When Sc4Ni5Zn (space group P4/mmm) is calculated with PET-OMat-S (machine-learned potential), the C44 is 52.43 GPa, the Poisson's ratio ν_H in the Hill approximation is 0.323, the polycrystalline longitudinal sound velocity is 5.340 km s⁻¹, the polycrystalline transverse sound velocity is 2.731 km s⁻¹ and the elastic-constant Debye temperature T_D is 368.8 K. When Mg4Zr5 (space group #139) is calculated with PET-OMat-S (machine-learned potential), the C44 is 33.90 GPa, the Poisson's ratio ν_H in the Hill approximation is 0.317, the polycrystalline longitudinal sound velocity is 4.543 km s⁻¹, the polycrystalline transverse sound velocity is 2.350 km s⁻¹ and the elastic-constant Debye temperature T_D is 277.4 K. We ran EAM (force field) on Ti2AgCu3 (space group #156) and found that its C44 is 33.77 GPa and its Poisson's ratio ν_H in the Hill approximation is 0.361. We ran r2SCAN on α-MnS (space group #225) and found that its C44 is 48.01 GPa, its maximum atom-resolved spin moment is 4.503 Bohr magnetons, its Poisson's ratio ν_H in the Hill approximation is 0.251, its polycrystalline longitudinal sound velocity is 5.798 km s⁻¹, its polycrystalline transverse sound velocity is 3.343 km s⁻¹ and its elastic-constant Debye temperature T_D is 423.3 K. As measured, it has a C44 of 52 GPa (NaCl structure), an ordered moment of 5 μB (α, for Mn, 4.2 K) and a Debye temperature of 420 K (NaCl structure, from elastic constants, from measured elastic constants). We ran EAM (force field) on Zr4CoPt (space group #97) and found that its C44 is 45.42 GPa, its Poisson's ratio ν_H in the Hill approximation is 0.405, its polycrystalline longitudinal sound velocity is 4.374 km s⁻¹, its polycrystalline transverse sound velocity is 1.752 km s⁻¹ and its elastic-constant Debye temperature T_D is 219.2 K. When Ti4SnBiN2 (space group #187) is calculated with MACE-MPA-0 (machine-learned potential), the C44 is 64.67 GPa, the Poisson's ratio ν_H in the Hill approximation is 0.261, the polycrystalline longitudinal sound velocity is 5.391 km s⁻¹, the polycrystalline transverse sound velocity is 3.065 km s⁻¹ and the elastic-constant Debye temperature T_D is 411.4 K. When La2RhPt3Si4 (space group #115) is calculated with PET-OMAD-S (machine-learned potential), the C44 is 70.79 GPa and the Poisson's ratio ν_H in the Hill approximation is 0.343. We ran PET-OMat-S (machine-learned potential) on TlNiGaF6 (space group P312) and found that its C44 is 12.17 GPa, its Poisson's ratio ν_H in the Hill approximation is 0.328, its polycrystalline longitudinal sound velocity is 3.482 km s⁻¹, its polycrystalline transverse sound velocity is 1.760 km s⁻¹ and its elastic-constant Debye temperature T_D is 229.8 K. When Sc3Ir2NiSn3 (space group #189) is calculated with PBEsol, the C44 is 88.03 GPa and the Poisson's ratio ν_H in the Hill approximation is 0.289. When Ti5CuAl4 (space group P4/mmm) is calculated with PET-OMat-S (machine-learned potential), the C44 is 99.19 GPa, the Poisson's ratio ν_H in the Hill approximation is 0.287, the polycrystalline longitudinal sound velocity is 6.544 km s⁻¹, the polycrystalline transverse sound velocity is 3.574 km s⁻¹ and the elastic-constant Debye temperature T_D is 472.5 K. We ran PET-MAD-S 1.6 (machine-learned potential) on YAgAl (space group P-62m) and found that its C44 is 52.08 GPa, its Poisson's ratio ν_H in the Hill approximation is 0.275, its polycrystalline longitudinal sound velocity is 4.697 km s⁻¹, its polycrystalline transverse sound velocity is 2.618 km s⁻¹ and its elastic-constant Debye temperature T_D is 312.6 K. When MgCuAs (space group #156) is calculated with PET-OMat-S (machine-learned potential), the C44 is 7.57 GPa and the Poisson's ratio ν_H in the Hill approximation is 0.343. When RbNa2Au3Bi2 (space group #166) is calculated with PBEsol, the C44 is 20.84 GPa, the Poisson's ratio ν_H in the Hill approximation is 0.267, the polycrystalline longitudinal sound velocity is 2.281 km s⁻¹, the polycrystalline transverse sound velocity is 1.285 km s⁻¹ and the elastic-constant Debye temperature T_D is 141.8 K. When Sc4RhPt2Zn (space group #166) is calculated with PET-MAD-S 1.6 (machine-learned potential), the C44 is 40.24 GPa, the Poisson's ratio ν_H in the Hill approximation is 0.332, the polycrystalline longitudinal sound velocity is 4.584 km s⁻¹, the polycrystalline transverse sound velocity is 2.297 km s⁻¹ and the elastic-constant Debye temperature T_D is 296.0 K. When CuSnSb2 (space group I-42d) is calculated with PET-OMAD-S (machine-learned potential), the C44 is 8.52 GPa and the Poisson's ratio ν_H in the Hill approximation is 0.447. We ran MACE-MPA-0 (machine-learned potential) on SrLaPt2P2 (space group P-3m1) and found that its C44 is 35.47 GPa, its Poisson's ratio ν_H in the Hill approximation is 0.315, its polycrystalline longitudinal sound velocity is 4.214 km s⁻¹, its polycrystalline transverse sound velocity is 2.192 km s⁻¹ and its elastic-constant Debye temperature T_D is 261.8 K. When wurtzite InP is calculated with r2SCAN, the C44 is 28.50 GPa, the Poisson's ratio ν_H in the Hill approximation is 0.285, the polycrystalline longitudinal sound velocity is 4.919 km s⁻¹, the polycrystalline transverse sound velocity is 2.699 km s⁻¹ and the elastic-constant Debye temperature T_D is 303.4 K. Experimentally, InP (F-43m) has a Poisson's ratio of 0.36 and a transverse speed of sound of 3.08 km/s. Experimentally, InP (zincblende, F-43m) has a longitudinal speed of sound of 5.13 km/s (300 K) and a Debye temperature of 321 K (0 K). We ran MACE-MPA-0 (machine-learned potential) on TaNbRu3Co3 (space group P-4m2) and found that its C44 is 138.8 GPa and its Poisson's ratio ν_H in the Hill approximation is 0.325. When MgLa2Zn3 (space group #123) is calculated with PET-OMat-S (machine-learned potential) (remark: doubtful: it relaxed to a cell whose proportions differ from the given one's by over 8%), the C44 is 16.37 GPa and the Poisson's ratio ν_H in the Hill approximation is 0.327. We ran SevenNet-0 (machine-learned potential) on Hf3ZrN4 (space group #194) and found that its C44 is 117.8 GPa and its Poisson's ratio ν_H in the Hill approximation is 0.336. When CsSrSb (space group #129) is calculated with PBEsol, the C44 is 4.50 GPa, the Poisson's ratio ν_H in the Hill approximation is 0.300, the polycrystalline longitudinal sound velocity is 2.520 km s⁻¹, the polycrystalline transverse sound velocity is 1.347 km s⁻¹ and the elastic-constant Debye temperature T_D is 124.8 K. We ran SevenNet-0 (machine-learned potential) on La3Rh2In3 (space group #189) and found that its C44 is 17.26 GPa, its Poisson's ratio ν_H in the Hill approximation is 0.387, its polycrystalline longitudinal sound velocity is 3.349 km s⁻¹, its polycrystalline transverse sound velocity is 1.437 km s⁻¹ and its elastic-constant Debye temperature T_D is 163.0 K. When Sc3Hf5N8 (space group #166) is calculated with SevenNet-0 (machine-learned potential), the C44 is 116.5 GPa, the Poisson's ratio ν_H in the Hill approximation is 0.317, the polycrystalline longitudinal sound velocity is 6.071 km s⁻¹, the polycrystalline transverse sound velocity is 3.141 km s⁻¹ and the elastic-constant Debye temperature T_D is 462.5 K. When SrMgBiI (space group #166) is calculated with SevenNet-0+D3(BJ) (machine-learned potential), the C44 is 6.88 GPa and the Poisson's ratio ν_H in the Hill approximation is 0.303. We ran PET-OMAD-S (machine-learned potential) on In7P6As (space group #160) and found that its C44 is 26.48 GPa, its Poisson's ratio ν_H in the Hill approximation is 0.292 and its Vickers hardness (empirical model) is 4.604 GPa. We ran MACE-MPA-0 (machine-learned potential) on In4GaAs5 (space group I-4m2) and found that its C44 is 32.75 GPa, its Poisson's ratio ν_H in the Hill approximation is 0.319, its Vickers hardness (empirical model) is 3.334 GPa, its polycrystalline longitudinal sound velocity is 3.974 km s⁻¹, its polycrystalline transverse sound velocity is 2.049 km s⁻¹ and its elastic-constant Debye temperature T_D is 223.5 K. When Sr3Ca3As4P2 (space group #189) is calculated with MACE-MPA-0 (machine-learned potential), the C44 is 28.03 GPa, the highest Γ-point phonon frequency of the simulation cell is 301.3 cm-1, the Ca3As2P–Sr3As2P mixing energy (P-62m endmembers as reference) is 9.755 meV per atom, the Poisson's ratio ν_H in the Hill approximation is 0.254, the polycrystalline longitudinal sound velocity is 4.748 km s⁻¹ and the polycrystalline transverse sound velocity is 2.727 km s⁻¹. We ran PET-OMat-S (machine-learned potential) on Hf3Pd3BiSb2 (space group P-62m) and found that its C44 is 49.36 GPa, its highest Γ-point phonon frequency of the simulation cell is 203.3 cm-1 and its Poisson's ratio ν_H in the Hill approximation is 0.432. When Ta3Mo5 (space group #107) is calculated with PET-OMAD-S (machine-learned potential), the C44 is 64.73 GPa, the Poisson's ratio ν_H in the Hill approximation is 0.349, the polycrystalline longitudinal sound velocity is 5.005 km s⁻¹, the polycrystalline transverse sound velocity is 2.408 km s⁻¹ and the elastic-constant Debye temperature T_D is 319.1 K. We ran EAM (force field) on Ag8Al (space group I4/mmm) and found that its C44 is 44.54 GPa, its Poisson's ratio ν_H in the Hill approximation is 0.364, its polycrystalline longitudinal sound velocity is 3.801 km s⁻¹, its polycrystalline transverse sound velocity is 1.756 km s⁻¹ and its elastic-constant Debye temperature T_D is 229.1 K. When Sc3Cu2Al (space group #123) is calculated with PET-OMat-S (machine-learned potential), the C44 is 61.35 GPa, the Poisson's ratio ν_H in the Hill approximation is 0.291, the polycrystalline longitudinal sound velocity is 5.529 km s⁻¹, the polycrystalline transverse sound velocity is 3.002 km s⁻¹ and the elastic-constant Debye temperature T_D is 380.8 K. We ran PBEsol on CaPbS2 (space group #123) and found that its C44 is 21.21 GPa, its Poisson's ratio ν_H in the Hill approximation is 0.263, its polycrystalline longitudinal sound velocity is 4.446 km s⁻¹, its polycrystalline transverse sound velocity is 2.522 km s⁻¹ and its elastic-constant Debye temperature T_D is 288.1 K.